{"compound": "Be2MgB2N4", "space_group": "No. 83", "method": "PBE", "heat of formation [eV atom⁻¹]": -0.8}
{"compound": "Ta2B9", "space_group": "No. 189", "method": "r2SCAN", "cell volume per atom [Å³ per atom]": 8}
{"compound": "LiCr2O4", "space_group": "Imma", "method": "r²SCAN+U", "heat of formation [eV atom⁻¹]": -2.2}
{"compound": "KSrFeIrO6", "space_group": "I-4", "method": "r²SCAN+U", "cell volume per atom [Å³ per atom]": 12}